Simulation summary

(Be, Hf)-codoped w-GaN with Be on 8.33% and Hf on 8.33% of cation sites (stress-free, one Ga40Be4Hf4N48 SQS, most favourable unconstrained ferroelectric reversal path identified in a cell of 48 f.u.) was studied in r2SCAN (remark: not checked against measurements), where its switching barrier equals 95.3 meV per formula unit.